At the PBEsol (partly with r2SCAN force constants) + T-matrix and Boltzmann transport level, C-site O in 3C-CSi (charge +1, 1 unpaired electron, no free-carrier scattering, 1e20 defects/cm³) (remark: the same calculation in r2SCAN missed its lab check on dopants that give free carriers; the defect's scattering is probably a little low; leaves out scattering by the defect's spin or reorientation) shows a lattice thermal conductivity (T = 300 K, boundary mean free path Λb = 20 nm) of 32.2 W/m·K, a lattice thermal conductivity (T = 300 K, boundary mean free path Λb = 100 nm) of 76.6 W/m·K and a lattice thermal conductivity (T = 300 K, boundary mean free path Λb = 1000 nm) of 137 W/m·K.